Simulation summary

Compound & Symmetry & System & Functional & Remark & Result \\
\hline
reaction Mo((CH3)3CN)2(N(CH3)2)2* → Mo((CH3)3CN)2(CH3NCH2)(N(CH3)2)* + H* on Mo(110) precovered with 3.4 C2H5 per nm² & - & surface cell area 1.75 nm² & RPBE//rev-vdW-DF2 & the layer rearranges into a higher form than its reference, and a lower one may exist; the reactant is unbound in this method, so this means little & activation barrier relative to the adsorbed reactant 0.59 eV \\
alpha-SnO & P4/nmm & In on the Sn site & hybrid DFT (HSE06) & this method missed its lab check & maximum stable charge state, q_max 0.00 e; lowest value of q among the stable charge states -1 e \\